{"compound": "ScYSi₂O₇", "space_group": "No. 5", "method": "PBE", "remark": "doubtful", "harmonic mean of the directional hole effective masses [mₑ]": 2.443}
{"compound": "spinel cadmium thiochromite", "system": "+0.75% (001) biaxial strain", "method": "PET-OMat-S (machine-learned potential)", "min. optical phonon freq. at Γ (imag. as negative) [1/cm]": 86.50}